Simulation summary

According to SevenNet-0 (machine-learned potential), Tl2SnF2BrCl3 in C2, No. 5 (remark: doubtful: it includes the strain energy of another functional's geometry) has a mixing enthalpy with respect to C2/m Tl2SnF2Cl4 and C2/m Tl2SnF2Br4 of -0.936 meV atom⁻¹.

At the rev-vdW-DF2 level, Tl2SnF2Br2Cl2 in C2/m, No. 12 shows a mixing enthalpy with respect to C2/m Tl2SnF2Cl4 and C2/m Tl2SnF2Br4 of -1.230 meV atom⁻¹.